Task: estimate the harmonic transition-state theory on r2SCAN+rVV10//rev-vdW-DF2 result for the reaction CNH* → NH* + C* on Si-terminated MnP-type RhSi(011) (axes b < a < c) (remark: the same calculation in rev-vdW-DF2 missed its lab check on barriers; the barrier may be too low, as DFT didn't follow the whole path).
Answer: decadic logarithm of the forward rate coefficient in s⁻¹ at 200 °C -12.6, decadic logarithm of the forward rate coefficient in s⁻¹ at 300 °C -8.1, decadic logarithm of the forward rate coefficient in s⁻¹ at 400 °C -4.9 and log₁₀(k_−1/s⁻¹), reverse step, per site with θ = 1 for each reacting adsorbate, T = 300 °C 2.2

Task: estimate the harmonic transition-state theory on optB88-vdW//rev-vdW-DF2 result for the decomposition CH3CCH* → CH3CC* + H* over Al-terminated γ-TiAl(110) (remark: the same calculation in rev-vdW-DF2 missed its lab check on barriers).
Answer: decadic logarithm of the forward rate coefficient in s⁻¹ at 200 °C 8.8, decadic logarithm of the forward rate coefficient in s⁻¹ at 300 °C 9.6, decadic logarithm of the forward rate coefficient in s⁻¹ at 400 °C 10.1, log₁₀(k_−1/s⁻¹), reverse step, per site with θ = 1 for each reacting adsorbate, T = 300 °C 5.8 and log10 of the reaction probability per gas-surface collision at 300 °C 0.0

Q: What does harmonic transition-state theory on optB88-vdW//rev-vdW-DF2 give for CH3CH(a) → CH2CH(a) + H(a) on the Al-terminated (110) face of Al3Ti (remark: the same calculation in rev-vdW-DF2 missed its lab check on barriers)?
A: The decadic logarithm of the forward rate coefficient in s⁻¹ at 200 °C is 2.0, the decadic logarithm of the forward rate coefficient in s⁻¹ at 300 °C is 3.8, the decadic logarithm of the forward rate coefficient in s⁻¹ at 400 °C is 5.1 and the log₁₀(k_−1/s⁻¹), reverse step, per site with θ = 1 for each reacting adsorbate, T = 300 °C is 7.4.

Q: What does harmonic transition-state theory on RPBE//rev-vdW-DF2 give for HCOO* → CO2* + H* on Rh(211)?
A: The decadic logarithm of the forward rate coefficient in s⁻¹ at 200 °C is -1.3, the decadic logarithm of the forward rate coefficient in s⁻¹ at 300 °C is 1.1, the decadic logarithm of the forward rate coefficient in s⁻¹ at 400 °C is 2.8 and the log₁₀(k_−1/s⁻¹), reverse step, per site with θ = 1 for each reacting adsorbate, T = 300 °C is 5.0.

Q: What does harmonic transition-state theory on RPBE//rev-vdW-DF2 give for the dissociation of adsorbed Ir(PF3) into adsorbed Ir and adsorbed PF3 on the mixed Al/Ir-terminated IrAl(110) surface (remark: no saddle, as the path falls straight to the products)?
A: The decadic logarithm of the forward rate coefficient in s⁻¹ at 200 °C is -0.8, the decadic logarithm of the forward rate coefficient in s⁻¹ at 300 °C is 1.5, the decadic logarithm of the forward rate coefficient in s⁻¹ at 400 °C is 3.1 and the log₁₀(k_−1/s⁻¹), reverse step, per site with θ = 1 for each reacting adsorbate, T = 300 °C is 2.8.

Q: What does harmonic transition-state theory on RPBE//rev-vdW-DF2 give for Mo(NH2)Cl* → Mo(HCl)(NH)* on the Mo/N-terminated β-Mo2N(001) surface (remark: the program warned about an electronic state)?
A: The decadic logarithm of the forward rate coefficient in s⁻¹ at 200 °C is -13.1, the decadic logarithm of the forward rate coefficient in s⁻¹ at 300 °C is -8.3 and the decadic logarithm of the forward rate coefficient in s⁻¹ at 400 °C is -4.9.

Q: What does harmonic transition-state theory on rev-vdW-DF2 give for cyclo[C(CHC)CHCHCHCHCH]* + O* → cyclo[C(CC)CHCHCHCHCH]* + OH* on Mo(111) (remark: this method missed its lab check on barriers)?
A: The log10 of the forward reaction rate per site in s⁻¹ at unit coverages and 200 °C is -0.8, the log10 of the forward reaction rate per site in s⁻¹ at unit coverages and 300 °C is 1.7, the log10 of the forward reaction rate per site in s⁻¹ at unit coverages and 400 °C is 3.5 and the log₁₀(k_−1/s⁻¹), reverse step, per site with θ = 1 for each reacting adsorbate, T = 300 °C is 5.5.

Q: What does harmonic transition-state theory on r2SCAN+rVV10//rev-vdW-DF2 give for BH2N(C(CH3)(NCH3))(CH3)* → Me-amd* + BH2* on the Ru(10-15) surface (Me-amd: N,N'-dimethylacetamidinate) (remark: the same calculation in rev-vdW-DF2 missed its lab check on barriers)?
A: The decadic logarithm of the forward rate coefficient in s⁻¹ at 200 °C is 5.4, the decadic logarithm of the forward rate coefficient in s⁻¹ at 300 °C is 6.9, the decadic logarithm of the forward rate coefficient in s⁻¹ at 400 °C is 7.9, the log₁₀(k_−1/s⁻¹), reverse step, per site with θ = 1 for each reacting adsorbate, T = 300 °C is 1.5 and the log10 of the reaction probability per gas-surface collision at 300 °C is 0.0.